{"formula": "MgCrPt6", "sg": "P4/mmm", "xc": "r²SCAN", "net magnetic moment μ [Bohr magnetons per atom]": 0.00}
{"formula": "TiP2", "sg": "P4/nmm", "xc": "r²SCAN", "D(EF) [per eV per atom]": 0.40}